Computed values

We ran HSE06 on r2SCAN geometries on an In atom (bonded to 5 O and 1 H; to 6 O without the defect; 1.97 Å from the defect) at an O vacancy holding one H (charge -1; as H on metal; the missing O was bonded to 3 In and 1 Zn; nearest metals In at 1.7 Å, Zn at 2.0 Å, In at 2.5 Å, In at 2.7 Å and In at 2.8 Å) in amorphous InGaZnO4 of low density (5.53 g/cm³) (remark: such values missed their lab check, which had only other elements; a learned potential made the glass; it may ionize in a larger cell; metals trap two of the electrons, and in HSE06 such forms are almost never as stable as charge +1) and found that its quadrupole coupling C_Q of ¹¹⁵In is -176 MHz.